First-principles data

At the MACE-MPA-0 (machine-learned potential) level, Y₄Co₃Zn (space group Pmm2) (ε_biax = -1% in the (010) plane) shows an atomic volume of 21.0 A^3/atom.

At the r²SCAN level, Na3AlF6 (space group I4/mmm) (at 10 GPa) shows an electron effective mass m* of 0.61 m_0.